formula & case & method & Si(center)–S(ligand) distance [Å] & θ(S–Si–S) [degrees] \\
\hline
gaseous SiS2 & name: silicon disulfide & ωB97X-D3(BJ) & 1.907 & 180 \\